Simulation summary

Q: What does r2SCAN give for Nd1 O2 Rb1 [R-3m, rhombohedral]?
A: The isochoric specific heat capacity (298 K) is 0.340 J/g·K.

Task: estimate the r²SCAN+rVV10 result for Br8 K3 Tl5 [R-3m, rhombohedral].
Answer: isochoric specific heat capacity (298 K) 0.222 J/g·K

Task: estimate the r2SCAN result for B1 Ga7 N8 [Cm, monoclinic].
Answer: isochoric specific heat capacity (298 K) 0.439 J/g·K

Q: What does r²SCAN+rVV10 give for LiBC2O4F2·2H2O [P2_1/c, monoclinic]?
A: The isochoric specific heat capacity (298 K) is 1.22 J/g·K.

Task: estimate the r2SCAN result for O6 Si2 Zr1 [C2/c, monoclinic].
Answer: isochoric specific heat capacity (298 K) 0.591 J/g·K

Q: What does r2SCAN give for Fe1 Ge1 Mn1 Ta1 [F-43m, cubic]?
A: The isochoric specific heat capacity (298 K) is 0.248 J/g·K.

Task: estimate the r2SCAN result for glaserite-type Cs1.5Na0.5MoO4.
Answer: isochoric specific heat capacity (298 K) 0.382 J/g·K

Q: What does r2SCAN give for H5 Mn1 Rb3 [I4/mcm, tetragonal]?
A: The isochoric specific heat capacity (298 K) is 0.504 J/g·K.

Task: estimate the r2SCAN result for Ca1 O6 Te1 Zn2 [R3, rhombohedral].
Answer: isochoric specific heat capacity (298 K) 0.487 J/g·K

Task: estimate the r2SCAN result for Ga2Al2As2O9 [Pbam].
Answer: isochoric specific heat capacity (298 K) 0.544 J/g·K

Q: What does r2SCAN give for Mg1 Se2 Sn1 [R-3m, rhombohedral]?
A: The isochoric specific heat capacity (298 K) is 0.321 J/g·K.

Q: What does r2SCAN give for B4 Ca1 F2 O6 [P-1, triclinic]?
A: The isochoric specific heat capacity (298 K) is 0.826 J/g·K.

Q: What does r2SCAN give for barium metasilicate [R-3m, rhombohedral]?
A: The isochoric specific heat capacity (298 K) is 0.424 J/g·K.

Task: estimate the r²SCAN+U result for F6 Mg1 Mn2 [R-3, rhombohedral].
Answer: isochoric specific heat capacity (298 K) 0.771 J/g·K

Task: estimate the r²SCAN+rVV10 result for As1 B1 O3 [P-1, triclinic].
Answer: isochoric specific heat capacity (298 K) 0.580 J/g·K

Task: estimate the r²SCAN+rVV10 result for ordered In0.5Al0.5Sb [P-4m2, tetragonal].
Answer: isochoric specific heat capacity (298 K) 0.243 J/g·K

Task: estimate the r²SCAN+rVV10 result for ZrSiTe4 [Cmc21].
Answer: isochoric specific heat capacity (298 K) 0.226 J/g·K

Q: What does r²SCAN+U give for Ba3 Fe2 O6 [I4/mmm, tetragonal]?
A: The isochoric specific heat capacity (298 K) is 0.379 J/g·K.

Q: What does r²SCAN+U give for Ge2 O7 V2 [C2/c, monoclinic]?
A: The isochoric specific heat capacity (298 K) is 0.546 J/g·K.

Q: What does r²SCAN+rVV10 give for NbCl4 [C2/m]?
A: The isochoric specific heat capacity (298 K) is 0.484 J/g·K.

Task: estimate the r²SCAN+rVV10 result for Mn1 S6 Sr5 [C2/m, monoclinic].
Answer: isochoric specific heat capacity (298 K) 0.412 J/g·K

Task: estimate the r2SCAN result for La2 O7 Pt2 [Fd-3m, cubic].
Answer: isochoric specific heat capacity (298 K) 0.275 J/g·K

Task: estimate the r²SCAN+rVV10 result for ordered Sr0.8Ca0.2S [I4/mmm, tetragonal].
Answer: isochoric specific heat capacity (298 K) 0.426 J/g·K

Task: estimate the r2SCAN result for clinopyroxene NaInGe2O6.
Answer: isochoric specific heat capacity (298 K) 0.494 J/g·K

Q: What does r2SCAN give for F6 Ga1 Pd1 [P-1, triclinic]?
A: The isochoric specific heat capacity (298 K) is 0.567 J/g·K.

Q: What does r²SCAN+rVV10 give for Ba1 S3 Sr1 Zn1 [Pnma, orthorhombic]?
A: The isochoric specific heat capacity (298 K) is 0.363 J/g·K.

Q: What does r²SCAN+rVV10 give for PdSeO3 [C2/m]?
A: The isochoric specific heat capacity (298 K) is 0.403 J/g·K.

Q: What does r2SCAN give for Bi2 O10 Se3 [C2/c, monoclinic]?
A: The isochoric specific heat capacity (298 K) is 0.353 J/g·K.

Q: What does r2SCAN give for CsBe2(BO3)F2 [R32]?
A: The isochoric specific heat capacity (298 K) is 0.567 J/g·K.

Q: What does r2SCAN give for lithium dihydrogen arsenate [Pna2_1, orthorhombic]?
A: The isochoric specific heat capacity (298 K) is 0.769 J/g·K.

Q: What does r2SCAN give for Ba1 Cu1 F1 O4 P1 [P2_12_12_1, orthorhombic]?
A: The isochoric specific heat capacity (298 K) is 0.464 J/g·K.

Q: What does r²SCAN+rVV10 give for HgNO2 [P21/c]?
A: The isochoric specific heat capacity (298 K) is 0.301 J/g·K.